DFT results

crystal  system  theory  remark  unit-cell parameter a [Å]  c [Å]
wz-AlN with B on 8.33% of all cation sites, added plane by plane to adjacent (0001) layers  Al44B4N48 cell at its equilibrium lattice parameters  GGA-PBEsol  not checked against measurements  3.079  4.912